Simulation summary

1. Mg2Hg2TeSe3 [R3m], I_Se defect (site 2 of 3), 1-in-12 replacement: DFT (PBEsol) substitution energy E_sub 0.16 eV
2. GeSb2Se2Te2 [R3m], sheet, 1-layer slab: MACE-MPA-0 (machine-learned potential) (remark: doubtful: it includes the strain energy of another functional's geometry) enthalpy of formation -0.16 eV atom⁻¹
3. Ga2PAs [P3m1], V_P× defect, simulation box of 36 atoms: DFT (r2SCAN) (remark: doubtful) total spin moment per cell 0.452 Bohr magnetons, largest local spin magnetic moment μ_spin 0.038 Bohr magnetons
4. CuPt-ordered InGaSb2(11-20) surface, 6.7-Å-thick slab: DFT (PBE) CBM depth below vacuum 4.39 eV
5. GaSe, Zn_Ga defect in a sheet, 1-in-18 replacement: DFT (PBE) a 3.840 angstrom, separation of the outermost nuclei along the surface normal 4.854 angstrom, average distance from the impurity site to the 4 nearest atoms 2.478 angstrom, per-atom area change ΔA/A0 0.888 %
6. LiMg7 [Im-3m]: MEAM (force field) B0 34 GPa
7. CaPd2As2(100) surface [I4/mmm], 8.6-Å-thick slab: DFT (r2SCAN) theoretical energy gap 0.00 eV; vs measured: bulk CaPd2As2 (ThCr2Si2 type, collapsed tetragonal, I4/mmm): band gap 0 eV (a metal, no gap)
8. TiSiO4 [I-4m2], Ti_i× defect, -1.5% biaxial strain in the (001) plane of the ordered structure, 24-atom supercell: PBE+U total spin moment per cell 2 Bohr magnetons, largest local spin magnetic moment μ_spin 2.110 Bohr magnetons
9. SrGaAl, (11-20) film, t ≈ 11 Å, outermost Al atoms replaced with In: DFT (PBE) E_vac − EF 3.75 eV
10. In3PAs2(110) surface [C2221], 17.1-Å-thick slab: TPSS valence band maximum below the vacuum level 4.86 eV
11. Pt2Ni3, (100) film, t_film ≈ 8 Å, surface ∥ parent {211}_cubic, outermost Pt → Mn: DFT (PBEsol) magnetic moment per atom 1.30 μ_B/atom
12. Ag2Ni3Sn2 [C2/m], (001) surface, 10.0 Å film: DFT (PBE) (remark: doubtful: it includes the strain energy of another functional's geometry) surface energy 1.14 J/m²
13. Al3PAs2(100) surface [I-4m2], 7.9-Å-thick slab: DFT (PBEsol) CBM depth below vacuum 4.47 eV
14. In3Al3N4P2 [P3m1]: DFT-LDA electronic DOS in a window of about ±0.4 eV centered on the Fermi energy 0.089 states/eV per atom
15. MgZn, (100) film, t_film ≈ 8 Å, surface ∥ parent {11-20}_hex: WC electronic DOS in a window of about ±0.2 eV centered on the Fermi energy 0.402 states/eV per atom
16. Ru2Co2Pt3Ge2Si2 [P3m1]: MACE-MPA-0 (machine-learned potential) enthalpy of formation -0.22 eV atom⁻¹
17. Y3HoN4 [Pm-3m]: AM05+U (remark: doubtful: it includes the strain energy of another functional's geometry) enthalpy of mixing ΔH_mix from the Fm-3m end members HoN and YN 202.1 meV/atom
18. In2Ga3P5 [Cm], (010) surface, 8.0 Å film: DFT (PBE) mean NN distance 2.401 angstrom, separation of the film's two opposite outermost atomic planes 6.689 angstrom, closest atom–atom distance 2.344 angstrom
19. BeGeS3 [R3m]: PBE+D3(BJ) theoretical maximum bandgap in the neighbourhood of the Fermi energy 0.706 eV, theoretical E_gap (HOMO-LUMO) 0.706 eV
20. In3GaO6 [R3]: SevenNet-l3i5+D3(BJ) (machine-learned potential) V/N 12.2 A^3/atom
21. CoRu(110) surface [P4/mmm], 3.6-Å-thick slab: DFT (PBEsol) surface energy 3.11 J/m²
22. Rh2S3 [R-3c], (0001) surface, 5.3 Å film: HSEsol (remark: doubtful: the step to a band edge, which was taken from another method's bands, may not hold here) theoretical direct band gap 0.790 eV; vs measured: bulk Rh2S3 (orthorhombic, Pbcn): band gap 0.8 eV (thermal gap)
23. Sb3AsN4, sheet: DFT-LDA (remark: doubtful: it relaxed to a cell whose proportions differ from the given one's by over 8%) mixing enthalpy ΔH_mix with respect to AsN and SbN in the same 2D structure 2.828 meV/atom
24. MoP2 [C2/m]: WC electronic DOS in a window of about ±0.4 eV centered on the Fermi energy 0.276 states/eV per atom
25. TaNbC(11-20) surface [P3m1], 6.2-Å-thick slab: PET-MAD-S 1.6 (machine-learned potential) surface energy 3.59 J/m²
26. Ca2TiNbO6 [P4/mmm]: DFT (PBEsol) V/N 12.0 A^3/atom
27. Sr(311) surface [Im-3m], 9.4-Å-thick slab: AM05 electronic DOS in a window of about ±0.2 eV centered on the Fermi energy 0.832 states/eV per atom
28. Cd2HgS2Se [P3m1], Hg_Cd× defect (next to 3 S and 1 Se), 24-atom cell, μi = μi(pure element): DFT (PBEsol) E_form 0.68 eV
29. HgTe(10-10) surface [P3221], 13.7-Å-thick slab: DFT (r2SCAN) valence band maximum below the vacuum level 4.98 eV; vs measured: HgTe (F-43m): ionisation energy 5.5 eV (photoelectric threshold)
30. FeTeS(100) surface [Pmn21], 7.2-Å-thick slab: AM05 (remark: doubtful) theoretical energy gap 0.00 eV
31. Ge3N4 [I-43d], neutral N vacancy, 28-atom cell, N-rich: DFT (PBE) (remark: doubtful: it includes the strain energy of another functional's geometry) E_form 2.11 eV
32. BiSbSe3 [R3m], sheet, 2 layers: PBE+D3(BJ) mean NN distance 2.860 angstrom, separation of the outermost nuclei along the surface normal 16.43 angstrom, mean interlayer d-spacing 9.479 angstrom